DFT results

PBEsol ΔSCF on r2SCAN+rVV10 geometries run on pristine W(110), surface W atom (bonded to 10 W, and to Si of the adsorbate; level with the adsorbate-free surface's top heavy atom) beside reacted SiH2 (split into Si (on W) and 2 × H (on W)), surface coverage 0.88 nm⁻² (remark: its lab check passed, but had no case like this; other products may be lower) finished: W 4f7/2 BE (vs. E_F, one-point calibration to experiment) = 31.06 eV, W 4f7/2 CLS relative to the substrate component = -0.34 eV